First-principles data

According to HISS, the Be_C defect in 4H-SiC (on the quasi-cubic site of C, net spin 2 μB at charge 0 and 1 μB at charge -1) (remark: the same atoms are lower as another defect; the spin is unsure; this method missed its lab check) has a charge-state transition level (0/-1) referenced to the VBM of 1.97 eV and a charge-state transition level (0/-1) under the CBM of 1.71 eV. In experiments on SiC (6H, P63mc), the defect level above the valence band is 0.6 eV (for Be, acceptor, one of several levels listed). In experiments on SiC (phase not stated), the defect level above the valence band is 0.42 eV (for Be, acceptor, simplified-model analysis, Hall measurements). At the HSE level, free-standing hexagonal BN monolayer with one B atom replaced by Ge (remark: such values missed their lab check) shows a charge-state transition level (+1/0) referenced to the VBM of 0.87 eV, a Fermi-level position of the +1/0 charge-state transition, with the vacuum level as zero of -5.70 eV, a charge-state transition level (0/-1) referenced to the VBM of 3.32 eV and a Fermi-level position of the 0/-1 charge-state transition, with the vacuum level as zero of -3.25 eV.